Computed values

Ba$_{2}$AuI$_{4}$Br [C2/m]; hybrid DFT (HSE06); calculated direct gap E$_{g}$^dir 4.33 eV; volumetric mass density 4.92 g/cm³